DFT results

Cu2SiO3 in Cmc21 by an NMR calculation (GIPAW in r2SCAN-L) => largest ²⁹Si shielding span 56 ppm